Simulation summary

Within hybrid DFT (HSE06), Sn2O3 (P21/c) is found to have a computed smallest valence-to-conduction band gap at the same k-point of 2.323 eV.
NaAgGa2Te4 (I-4) was studied in AM05 (remark: doubtful: the cell and its end members may not have kept one structure), where its energy of mixing ΔE_mix (reference states: AgGaTe2 and NaGaTe2, both in space group I-42d) equals 22.55 meV per atom.
Within BEEF-vdW, CuAl4 (R-3m) is found to have a V/N of 15.4 A^3/atom.
Within DFT (r2SCAN), ordered Fe3Sn0.5Ge0.5 (P4/mmm) (same cell size and shape as Fe6AlGe) (remark: without LO-TO splitting) is found to have a highest phonon wavenumber at q = 0 (without LO–TO splitting) of 324 cm^-1.